DFT results

According to r2SCAN, Hf₄SnSi (space group P4/mcc) has a resistivity–mean free path product along the worst axis of 34.4 ×10⁻¹⁶ Ω m².
At the r2SCAN level, NdCuAl (space group P-62m) shows a resistivity–mean free path product along the worst axis of 29.2 ×10⁻¹⁶ Ω m².
According to r2SCAN, Ag₁₃Au₂ (space group P-1) has a resistivity–mean free path product along the worst axis of 12.3 ×10⁻¹⁶ Ω m².
At the r2SCAN level, CaLa₈Co₂ (space group C2/m) shows a resistivity–mean free path product along the worst axis of 34.5 ×10⁻¹⁶ Ω m².
At the r2SCAN level, Mg₅Ir₄Sn (space group C2/m) shows a resistivity–mean free path product along the worst axis of 20.6 ×10⁻¹⁶ Ω m².
At the r2SCAN level, NaCa5O6 (space group C2/m) shows a resistivity–mean free path product along the worst axis of 38.7 ×10⁻¹⁶ Ω m² and a spin polarization P of the electric current of -98 %.
According to r2SCAN, SrGa₂Al₆ (space group P4/mmm) has a resistivity–mean free path product along the worst axis of 29.3 ×10⁻¹⁶ Ω m².
According to r2SCAN, Pd₂Ag₈Au (space group C2/m) has a resistivity–mean free path product along the worst axis of 11.8 ×10⁻¹⁶ Ω m².